Calculated properties

1. low-density amorphous InGaZnO₄ (5.53 g/cm³), In atom (bonded to 4 O; 3.91 Å from the defect) at interstitial H (charge -1; as H on metal; nearest metals Zn at 1.7 Å, In at 1.9 Å, Zn at 3.0 Å, Ga at 3.3 Å and Ga at 3.5 Å): r2SCAN meta-GGA (remark: not checked against measurements; a learned potential made the glass; usually not the lowest form at this charge; without the cell's charged background, about 0.2 eV higher per unit of positive charge; with the core hole its sign may differ) initial-state In 1s core-level binding energy shift relative to the In average in the defect-free film 0.09 eV, initial-state ΔBE(In 1s) vs. the same atom without the defect -0.05 eV